HSE06 gives CsHg2Br5 in #11 a computed band gap of 2.94 eV.